Computed values

Task: estimate the PBE0-D3(BJ) result for the gas-phase reaction TaBr2 → TaBr + Br (remark: a ground state's spin is unsure; spin-orbit coupling is treated only roughly).
Answer: bond dissociation enthalpy at 298 K 468.5 kJ/mol and reaction entropy at 298 K and 1 bar 119 J/(mol K)

Q: What does ωB97M-V//PBE0-D3(BJ) give for the gas-phase reaction TiCl3I → TiCl3 + I (remark: unsure, as CCSD(T) disagrees)?
A: The bond dissociation enthalpy at 298 K is 190.4 kJ/mol, the Gibbs energy of reaction at 298 K and 1 bar is 150 kJ/mol, the Gibbs energy of reaction at 500 K and 1 bar is 123 kJ/mol and the Gibbs energy of reaction at 700 K and 1 bar is 96 kJ/mol.